Simulation summary

r2SCAN+D3(BJ) run on HfS4Sn in C2/m, no. 12, arsenic substitutional on sulfur (As(S)) (next to 2 Hf and 1 Sn), 1 of 24 replaced finished: total spin moment m_s of the cell = 1 μB, largest local magnetic moment (spin contribution) = 0.434 μB
r2SCAN meta-GGA run on Ag2Br2HgI2 in P2, no. 3, neutral missing bromine atom (v(Br)), cell size N_atoms = 28 (remark: doubtful: the moment doesn't fit the electron count, so bands are partly filled on this k-mesh) finished: total spin moment m_s of the cell = 0.750 μB, largest local magnetic moment (spin contribution) = 0.186 μB
HSE06 hybrid DFT run on CrHfN in P4/nmm, no. 129, nickel substitutional on chromium (Ni(Cr)), 1 of 8 replaced (remark: doubtful) finished: total spin moment m_s of the cell = 1.615 μB, largest local magnetic moment (spin contribution) = 3.346 μB
r2SCAN meta-GGA run on InLa3O6 in Cmc21, no. 36, iron substitutional on indium (Fe(In)), 1 of 4 replaced finished: total spin moment m_s of the cell = 5 μB, largest local magnetic moment (spin contribution) = 3.778 μB
r2SCAN+D3(BJ)-ATM run on H6KRuY in F-43m, no. 216, neutral missing yttrium atom (v(Y)), cell size N_atoms = 72 finished: total spin moment m_s of the cell = 3 μB, largest local magnetic moment (spin contribution) = 0.364 μB
MGGAC run on RbK2SbBr6 in R3, neutral Sb vacancy, 40-atom cell finished: total spin moment m_s of the cell = 2.97 μB, largest local magnetic moment (spin contribution) = 0.377 μB
r2SCAN meta-GGA run on VPd3 in Pm-3m, Ni substituting for Pd, 1 in 24 (remark: doubtful) finished: total spin moment m_s of the cell = 10.57 μB
mBEEF run on SrSi2-type BaSi2, aluminum substitutional on silicon (Al(Si)), 1 of 32 replaced finished: total spin moment m_s of the cell = 1 μB, largest local magnetic moment (spin contribution) = 0.082 μB
r2SCAN+rVV10 run on Sr2AlNbO6 in Fm-3m, P substituting for Al, 1 in 4 finished: total spin moment m_s of the cell = 2 μB, largest local magnetic moment (spin contribution) = 0.375 μB
DFT (PBEsol) run on Bi2ClInS4 in C2/m, no. 12, silicon substitutional on bismuth (Si(Bi)), 1 of 6 replaced (remark: doubtful: it relaxed to a cell whose proportions differ from the given one's by over 8%) finished: total spin moment m_s of the cell = 1 μB, largest local magnetic moment (spin contribution) = 0.259 μB
r2SCAN meta-GGA run on Au2CoSc3 in P4/mmm, no. 123, zinc substitutional on gold (Zn(Au)), dopant: Zn, 12.5% (remark: doubtful) finished: total spin moment m_s of the cell = 2.118 μB
DFT (PBEsol) run on wurtzite BeO in P63mc, no. 186, silicon substitutional on oxygen (Si(O)), 1 of 24 replaced finished: total spin moment m_s of the cell = 1.999 μB, largest local magnetic moment (spin contribution) = 0.512 μB
r2SCAN+rVV10 run on F6Li2MgMn in R3, no. 146, neutral manganese antisite on the magnesium site (Mn(Mg)), cell size N_atoms = 40 finished: total spin moment m_s of the cell = 25 μB, largest local magnetic moment (spin contribution) = 4.383 μB
HSE06 hybrid DFT run on Al3Ga2In2N7 in R3m, no. 160, silicon substitutional on aluminum (Si(Al)) (site 2 of 3), dopant: Si, 16.7% (remark: doubtful) finished: total spin moment m_s of the cell = 0.300 μB, largest local magnetic moment (spin contribution) = 0.040 μB
r2SCAN+D4 run on Ga8S2Se5Te in P1, no. 1, neutral tellurium antisite on the gallium site (Te(Ga)) (site 6 of 8), cell size N_atoms = 32 finished: total spin moment m_s of the cell = 1 μB, largest local magnetic moment (spin contribution) = 0.300 μB
DFT (PBEsol) run on InMnVF6 in P312, neutral V interstitial, 27-atom cell finished: total spin moment m_s of the cell = 26 μB, largest local magnetic moment (spin contribution) = 4.277 μB
r2SCAN meta-GGA run on CsAgC2 in P42/mmc, As substituting for C, 1 in 16 finished: total spin moment m_s of the cell = 1 μB, largest local magnetic moment (spin contribution) = 0.318 μB
r2SCAN+rVV10 run on MoO5Pb2 in C2/m, no. 12, hydrogen substitutional on oxygen (H(O)) (site 3 of 4), 1 of 20 replaced finished: total spin moment m_s of the cell = 1 μB
r2SCAN+SOC run on AgBiF4 in I41md, no. 109, lead substitutional on bismuth (Pb(Bi)), 1 of 4 replaced finished: total spin moment m_s of the cell = 0.946 μB, largest local magnetic moment (spin contribution) = 0.347 μB, largest orbital moment magnitude on any atom = 0.095 μB
rVV10 run on AgAlTe2 in I-42d, no. 122, titanium substitutional on aluminum (Ti(Al)), dopant: Ti, 25% finished: total spin moment m_s of the cell = 1 μB, largest local magnetic moment (spin contribution) = 0.859 μB
DFT (PBEsol) run on F2MgMn2O8P2 in P1, no. 1, neutral missing fluorine atom (v(F)) (next to 1 Mg and 1 Mn), cell size N_atoms = 30 finished: total spin moment m_s of the cell = 17 μB, largest local magnetic moment (spin contribution) = 3.820 μB
DD-RSH-CAM run on CsMg2RbSb2 in P4mm, no. 99, neutral missing magnesium atom (v(Mg)), cell size N_atoms = 24 (remark: doubtful) finished: total spin moment m_s of the cell = 2 μB
HSE06 hybrid DFT run on Hg5S6Zn in P3m1, no. 156, silver substitutional on mercury (Ag(Hg)) (site 2 of 5), 1 of 20 replaced (remark: doubtful) finished: total spin moment m_s of the cell = 0.000 μB, largest local magnetic moment (spin contribution) = 0.000 μB
TASK run on wolframite-type NbO4Sc in P2/c, no. 13, nickel substitutional on scandium (Ni(Sc)), 1 of 4 replaced finished: total spin moment m_s of the cell = 3.01 μB, largest local magnetic moment (spin contribution) = 2.004 μB